Simulation summary

Compound  Space group  System  Theory  Remark  Result
PtPb4  P4/nbm, #125  (101) face, 6.7 Å slab  PBEsol  -  ⟨dNN⟩ 2.769 Å; vertical distance between the film's topmost and bottommost nuclei 6.107 Å; shortest interatomic contact 2.701 Å
MgZn2O3  Cm, #8  Ga substitutional on Zn (site 2 of 4), site fraction 1/12  PBE  -  length of lattice vector a 10.87 Å; b 3.283 Å; c-axis length 9.217 Å; average nearest-neighbor distance at the 4-coordinate dopant site 1.910 Å; lattice volume change on a per-atom basis 0.683 %
ScGe2SbS5  P3m1, #156  -  rev-vdW-DF2  -  theoretical band-gap energy 0.78 eV
Y2TaNbO8  Immm, #71  -  MACE-MPA-0 (machine-learned potential)  -  volume per atom 13.7 Å³ per atom
cuprite Cu2O  -  (111) face, 4.9 Å slab  vdW-DF-C09  doubtful: it includes the strain energy of another functional's geometry  specific surface energy 1.20 J/m²
WMoSe4  -  freestanding sheet  HSE06@PBE  -  IP 5.33 eV
ferroelectric LiNbO3  -  (11-20) face, 10.3 Å slab  SevenNet-0 (machine-learned potential)  -  specific surface energy 0.90 J/m²
Sr3VRuO7  I4mm  neutral V interstitial, 24-atom cell  HSEsol  -  total magnetic moment per cell 5 μ_B; highest spin magnetic moment among all atomic sites 1.498 μ_B
PtSeTe  P3m1, #156  (11-20) face, 9.8 Å slab  r2SCAN  -  average DOS within approximately ±0.2 eV of the Fermi level 0.270 states/eV per atom
vacancy-ordered double perovskite Cs2HfCl6  -  -  PBE  -  volume per atom 34.6 Å³ per atom
In2TeS  Pmn21  -  PBEsol  -  theoretical band-gap energy 0.29 eV
Pb2CGe  R3m, #160  (11-20) face, 6.2 Å slab  PBE  -  specific surface energy -0.29 J/m²